At the r2SCAN level, an O atom (bonded to 3 In and 1 Zn; 3.80 Å from the defect) at an O vacancy holding one H (charge +1; as H on metal; the missing O was bonded to 2 In and 1 Zn; nearest metals In at 2.0 Å, In at 2.1 Å, Zn at 2.2 Å, Zn at 3.1 Å and Ga at 3.2 Å) in low-density a-InGaZnO4 (ρ = 5.24 g/cm³) (remark: such values missed their lab check; a learned potential made the glass) shows an oxygen-17 quadrupolar coupling C_Q of 4.00 MHz and a η (EFG) of 0.37.